Calculated properties

HSE06+BSE gives 8H-SiC in P6_3mc (biaxially strained by +1% in the (0001) plane, cell otherwise fixed) a refractive index at 589 nm including excitonic effects of 2.739. Measurements on unstrained SiC (β (cubic)) find a refractive index of 2.63 (at 671 nm, approximate).

HSE06+BSE predicts that LiNaS in P4/nmm has a refractive index at 589 nm including excitonic effects of 2.253.

HSE06+BSE predicts that HfZnO3 in R3c (+1.5% strain along the [1-100] axis, no transverse cell relaxation) has a refractive index at 589 nm including excitonic effects of 2.182.

HSE06+BSE gives Al2GaInN4 in P-42m ((110) plane strained biaxially by +0.8%) a refractive index at 589 nm including excitonic effects of 2.453.

HSE06+BSE gives AlBN2 in R3m a refractive index at 589 nm including excitonic effects of 2.236.

HSE06+BSE gives α-PbO2-type GeO2 a refractive index at 589 nm including excitonic effects of 2.019. Measurements on GeO2 (amorphous) find a refractive index of 1.61 (at 587.1 nm).

HSE06+BSE gives ZnMgS2 in P3m1 (+3% axial strain in the [1-100] direction) a refractive index at 589 nm including excitonic effects of 2.405.

HSE06+BSE predicts that Sr2ZnO2Br2 in C2/m (-1% biaxial strain in the (100) plane) has a refractive index at 589 nm including excitonic effects of 2.060.

HSE06+BSE predicts that Li3OI in Pm-3m has a refractive index at 589 nm including excitonic effects of 2.203.

HSE06+BSE predicts that Mg2K2Si2O7 in P-31m (pressure: 4.5 GPa) has a refractive index at 589 nm including excitonic effects of 1.752.

HSE06+BSE predicts that Sr3CaS4 in Cmmm has a refractive index at 589 nm including excitonic effects of 2.369.

HSE06+BSE predicts that MgLa2SnO6 in R-3 has a refractive index at 589 nm including excitonic effects of 2.104.

HSE06+BSE predicts that Al2InP3 in P3m1 has a refractive index at 589 nm including excitonic effects of 3.302.

G0W0+BSE predicts that wolframite-type TaGaO4 in P2/c (biaxially strained by +2.4% in the (001) plane, cell otherwise fixed) has a refractive index at 589 nm including excitonic effects of 2.203.

HSE06+BSE gives ScGaAl2N4 in Cm a refractive index at 589 nm including excitonic effects of 2.339.

HSE06+BSE predicts that AcBaO2Br in I4mm has a refractive index at 589 nm including excitonic effects of 2.103.